DFT results

r2SCAN+rVV10 run on initially bare CoSi2(111), ending in a Si-Co-Si trilayer, after adsorbing 12.8 H per nm², 1.10 nm² cell finished: n_bb,broken per simulation cell = 0.0
r2SCAN+rVV10 run on F-adsorbed Si(100) (θ = 8.5 F/nm², clean starting surface: p(2×2), buckled dimers), 1.18 nm² cell (remark: a rebuilt layer, which a real surface needn't reach) finished: n_bb,broken per simulation cell = 1
r2SCAN+rVV10 run on initially clean Mo(100) after adsorption of 7.6 Cl atoms per nm², 0.79 nm² cell (remark: r2SCAN+rVV10's magnetism here may be an artefact) finished: n_bb,broken per simulation cell = 0.0
r2SCAN+rVV10 run on initially bare Pt(111), after adsorbing 1.2 O per nm², 0.80 nm² cell (remark: r2SCAN+rVV10's magnetism here may be an artefact) finished: n_bb,broken per simulation cell = 0.0
r2SCAN+rVV10 run on clean AlN(10-10) surface after uptake of 4.3 F atoms/nm², 0.93 nm² cell (remark: a rebuilt layer, which a real surface needn't reach) finished: n_bb,broken per simulation cell = 6
r2SCAN+rVV10 run on initially clean monoclinic HfO2(-111) with 0.8 O per nm² each replaced by 2 Br, 1.31 nm² cell finished: n_bb,broken per simulation cell = 0.0
r2SCAN+rVV10 run on initially clean Al(111) after adsorption of 1.2 I atoms per nm², 0.83 nm² cell finished: n_bb,broken per simulation cell = 0.0
r2SCAN+rVV10 run on initially clean beta-Si3N4(10-10) with 3 O substituted for 2 N at each of 2.3 × 10¹⁴ sites/cm², 1.32 nm² cell (remark: a rebuilt layer, which a real surface needn't reach) finished: n_bb,broken per simulation cell = 3
r2SCAN+rVV10 run on initially bare MgO(100), after adsorbing 11.4 HBr per nm², 1.41 nm² cell (remark: a rebuilt layer, which a real surface needn't reach) finished: n_bb,broken per simulation cell = 33
r2SCAN+rVV10 run on initially bare bixbyite In2O3(111), after replacing 5.1 O per nm² by S, 1.78 nm² cell finished: n_bb,broken per simulation cell = 0.0
r2SCAN+rVV10 run on initially bare α-MoO3(010), after replacing 0.8 O per nm² by 2 F each, 1.29 nm² cell (remark: the slab may be too thin) finished: n_bb,broken per simulation cell = 0.0
r2SCAN+rVV10 run on clean TiN(100) surface after uptake of 1.4 F atoms/nm², 0.71 nm² cell finished: n_bb,broken per simulation cell = 0.0
r2SCAN+rVV10 run on initially bare Si0.5Ge0.5(100), with buckled dimers (p(2×2)), after adsorbing 4.9 Br per nm², 1.23 nm² cell (remark: one random arrangement of the alloy) finished: n_bb,broken per simulation cell = 0.0
r2SCAN+rVV10 run on initially clean Ni(100) after adsorption of 1.0 N atoms per nm², 0.96 nm² cell (remark: its electronic state is in doubt) finished: n_bb,broken per simulation cell = 0.0
r2SCAN+rVV10 run on hydroxylated rutile SnO2(110), with 4.7 terminal OH and 4.7 bridging OH per nm², after adsorbing 6.2 HF per nm², 1.29 nm² cell (remark: sensitive to the slab's thickness) finished: n_bb,broken per simulation cell = 0.0
r2SCAN+rVV10 run on a rearranged form of amorphous SiO2 with free OH, after adsorbing 0.7 HF per nm², 1.45 nm² cell (remark: a rebuilt layer, which a real surface needn't reach; one patch of a glass that a learned potential made) finished: n_bb,broken per simulation cell = 1
r2SCAN+rVV10 run on initially bare Rh(100), after adsorbing 7.0 O per nm², 1.15 nm² cell (remark: its electronic state is in doubt) finished: n_bb,broken per simulation cell = 0.0
r2SCAN+rVV10 run on initially bare NiAl(110), after adsorbing 13.0 N per nm², 0.92 nm² cell (remark: a rebuilt layer, which a real surface needn't reach) finished: n_bb,broken per simulation cell = 51
r2SCAN+rVV10 run on La2O3 (0001) facet (hexagonal phase, hydroxylated with OH, rearranged) with Br in place of OH at an areal density of 10.0 nm⁻², 1.20 nm² cell (remark: a rebuilt layer, which a real surface needn't reach) finished: n_bb,broken per simulation cell = 9
r2SCAN+rVV10 run on rutile-type TiO2(110) slab with 5.2 HF per nm² adsorbed on its originally bare surface, 1.15 nm² cell (remark: a rebuilt layer, which a real surface needn't reach; sensitive to the slab's thickness) finished: n_bb,broken per simulation cell = 6
r2SCAN+rVV10 run on initially bare Ru(0001), after adsorbing 15.9 F per nm², 0.76 nm² cell finished: n_bb,broken per simulation cell = 0.0
r2SCAN+rVV10 run on initially clean Cu(100) after adsorption of 1.0 N atoms per nm², 1.01 nm² cell finished: n_bb,broken per simulation cell = 0.0
r2SCAN+rVV10 run on initially bare GaN(10-10), after replacing 2.0 N per nm² by 3 Cl each, 0.99 nm² cell finished: n_bb,broken per simulation cell = 0.0
r2SCAN+rVV10 run on clean InP(110) surface after uptake of 1.4 F atoms/nm², 1.47 nm² cell finished: n_bb,broken per simulation cell = 0.0